First-principles data

With r2SCAN meta-GGA, we obtain for khibinskite (K2ZrSi2O7) a hole mass (along b) of 1.4 m_e, a hole mass (along a) of 1.9 m_e and a hole mass (normal to the ab plane) of 15 m_e.
Calculations on Ba3Ir(CN)3 [P6_3/m, #176] with r2SCAN meta-GGA yield a hole mass (in the ab plane) of 3.4 m_e and a hole mass (along c) of 0.86 m_e.
Calculations on the sodium copper arsenide Na5CuAs2 [P6_3/mmc, #194] with r2SCAN meta-GGA yield a hole mass (in the ab plane) of 1.6 m_e and a hole mass (along c) of 2.0 m_e.
Calculations on C28H32N6 [P-1] with r2SCAN+rVV10 yield a hole mass (at 4° from [110]) of 16 m_e.